Simulation summary

Compound; Symmetry; System; Method; Remark; Calculated least direct gap [eV]; experimental value
PbCuAsS3; Pmn21; on the r2SCAN structure; hybrid DFT (HSE06); -; 1.72; band gap = 1.31 eV (orthorhombic)
NaInSe2; R-3m, no. 166; -; rVV10; -; 0.88; -
half-Heusler HfPtSn; -; -; vdW-DF3-opt2; -; 1.82; -
Cs3Bi2I6Cl3; P-3m1, no. 164; -; r²SCAN0; -; 3.65; optical gap = 2.07 eV
calcite-type nickelous carbonate; -; -; r²SCANh; -; 4.76; -
ErBiW2O9; Pnma, no. 62; structure relaxed at the r²SCAN level; CAM-B3LYP; 4f levels left out; 7.36; -
arsenous iodide; R-3, no. 148; based on the r²SCAN-rVV10 crystal structure; HLE17; -; 2.42; -
geikielite (MgTiO3); R-3; on the r2SCAN structure; DD-RSH-CAM; -; 6.79; band gap = 3.7 eV (geikielite)
RbAg2SbS4; P3_221, no. 154; based on the r²SCAN-rVV10 crystal structure; CAM-B3LYP; -; 4.51; -
chalcopyrite copper aluminum selenide; -; structure relaxed at the r²SCAN level; B3LYP; -; 2.60; band gap = 2.7 eV (chalcopyrite, 298 K)
layered perovskite distrontium titanate; -; -; hybrid DFT (HSE06); -; 3.76; -
aluminium antimonide; F-43m, no. 216; -; BLYP; -; 0.88; smallest direct gap = 2.27 eV (300 K)